Computed values

An unsupported (0001) film with a thickness of 1.75 nm, made of molybdenum phosphide (MoP) in P-6m2, hexagonal (11 atomic layers, P-terminated on both sides, T = 300 K, transport along [11-20], projected onto atomic spheres) was studied in r2SCAN, where its layer-resolved ballistic conductance fraction (layer 1 from the top, P plane) equals 6.4 %, its layer-resolved ballistic conductance fraction (layer 2 from the top, Mo plane) equals 18.6 %, its layer-resolved ballistic conductance fraction (layer 3 from the top, P plane) equals 1.4 %, its layer-resolved ballistic conductance fraction (layer 4 from the top, Mo plane) equals 13.9 %, its layer-resolved ballistic conductance fraction (layer 5 from the top, P plane) equals 0.6 % and its layer-resolved ballistic conductance fraction (layer 6 from the top, Mo plane) equals 18.3 %.